When polar orthorhombic HfO2 with Sn substituting for 12.5% of the cations (stress-free, one quasi-random Hf28Sn4O64 cell) is calculated with r2SCAN meta-GGA (remark: not checked against measurements), the ⟨ε_∞⟩ is 4.68. We ran HSE06 hybrid DFT on polar orthorhombic (Pca21) Hf0.5Zr0.5O2 with Mn on 6.25% of the cation sites and compensating vacancies on 3.12% of the O sites (stress-free, one quasi-random Hf15Zr15Mn2O62 cell) (remark: not checked against measurements) and found that its ⟨ε_∞⟩ is 4.48. We ran DFT-LDA on monoclinic (P21/c) ZrO2 with B on 6.25% of the cation sites and compensating vacancies on 1.56% of the O sites (stress-free, one quasi-random Zr30B2O63 cell) (remark: not checked against measurements) and found that its ⟨ε_∞⟩ is 5.10. We ran r2SCAN+rVV10 on tetragonal (P42/nmc) HfO2 with Gd on 6.25% of the cation sites and compensating vacancies on 1.56% of the O sites (clamped to the polar phase's (001) plane at +3% biaxial strain, in its own lowest orientation, one quasi-random Hf30Gd2O63 cell) (remark: not checked against measurements; the tetragonal cell is distorted, and is tetragonal only on average) and found that its ⟨ε_∞⟩ is 4.52. When t-ZrO2:In (P42/nmc) with 6.25% In on the cation sublattice and 1.56% charge-compensating V_O on the O sublattice (clamped to the polar phase's (001) plane at 0% biaxial strain, in its own lowest orientation, one quasi-random Zr30In2O63 cell) is calculated with r2SCAN+rVV10 (remark: not checked against measurements), the ⟨ε_∞⟩ is 5.03. When t-Hf0.75Zr0.25O2:Sc (P42/nmc) with 6.25% Sc on the cation sublattice and 1.56% charge-compensating V_O on the O sublattice (stress-free, one quasi-random Hf23Zr7Sc2O63 cell) is calculated with r2SCAN meta-GGA (remark: not checked against measurements), the ⟨ε_∞⟩ is 4.79. We ran r2SCAN meta-GGA on t-ZrO2:Fe (P42/nmc) with 6.25% Fe on the cation sublattice and 1.56% charge-compensating V_O on the O sublattice (stress-free, one quasi-random Zr30Fe2O63 cell) (remark: not checked against measurements; the cell is held, and may deform if free) and found that its ⟨ε_∞⟩ is 5.12. We ran r2SCAN+rVV10 on polar orthorhombic (Pca21) HfO2 with Al on 6.25% of the cation sites and compensating vacancies on 1.56% of the O sites, with the dopants filling adjacent cation planes in turn, normal to the polar phase's b axis (stress-free, Hf30Al2O63 cell) (remark: not checked against measurements) and found that its ⟨ε_∞⟩ is 4.61. When t-HfO2:Sc (P42/nmc) with 12.5% Sc on the cation sublattice and 3.12% charge-compensating V_O on the O sublattice (stress-free, one quasi-random Hf28Sc4O62 cell) is calculated with HSE06 hybrid DFT (remark: not checked against measurements; the tetragonal cell is distorted, and is tetragonal only on average), the ⟨ε_∞⟩ is 4.37. When polar orthorhombic (Pca21) HfO2 with Sc on 6.25% of the cation sites and Nb on 6.25% of the cation sites (stress-free, one quasi-random Hf28Sc2Nb2O64 cell) is calculated with HSE06 hybrid DFT (remark: not checked against measurements), the ⟨ε_∞⟩ is 4.51.